r²SCAN-D4//ωB97X-D3(BJ) gives the gas-phase abstraction Ru(CH2CHCHCH2)(PhEt) + CH3 → Ru(cyclo[C(CH2CH2)CHCHCHCHCH])(CH2CHCHCH2) + CH4 (PhEt: ethylbenzene) (remark: the same calculation in ωB97M-V missed its lab check on transition metals' reaction enthalpies) a ΔH$_{rxn}$ at 298 K of -17.9 kJ/mol. PBE0-D3(BJ) predicts that the gas-phase reaction Al(NEt2)3 + H2S → Al(NEt2)2(SH) + HNEt2 (remark: not checked against measurements) has an enthalpy of reaction at 298 K of -36.0 kJ/mol and a reaction entropy at 298 K and 1 bar of 42 J/(mol K). r²SCAN-D4//ωB97X-D3(BJ) predicts that the gas-phase ligand exchange MoH2Cp2 + Al(CH3)2Cl → MoHCp2Cl + AlH(CH3)2 (remark: not checked against measurements) has a ΔH$_{rxn}$ at 298 K of 113.0 kJ/mol. PBE0-D3(BJ) predicts that the gas-phase reaction Mg(thd)2 + HF → MgF(thd) + Hthd (thd: 2,2,6,6-tetramethyl-3,5-heptanedionato) (remark: not checked against measurements) has an enthalpy of reaction at 298 K of 70.4 kJ/mol and a reaction entropy at 298 K and 1 bar of 62 J/(mol K).